DFT results

r2SCAN predicts that BaTi₂O₅ (space group Pnma) has a maximum phonon wavenumber of 912 cm^-1, a frequency of the uppermost LO branch as q → 0 of 912 cm^-1, an average phonon frequency of 359 cm^-1, a first-moment Debye temperature of 688 K, a maximum phonon gap width Δω_max of 21 cm^-1 and a zero-point energy correction of 66.7 meV per atom.
HSE06 with spin–orbit coupling gives electrons in ScNb3(PO4)6 (space group R3) (remark: The electrons are so heavy that they may hop rather than move in bands, which the calculation assumes) a thermoelectric power (TEP) at 300 K with doping of 1e+18 per cubic centimetre of -730 μV K⁻¹, a thermoelectric power (TEP) at 300 K with doping of 1e+19 per cubic centimetre of -531 μV K⁻¹, a thermoelectric power (TEP) at 300 K with doping of 1e+20 per cubic centimetre of -332 μV K⁻¹ and a thermoelectric power (TEP) at 300 K with doping of 1e+21 per cubic centimetre of -131 μV K⁻¹.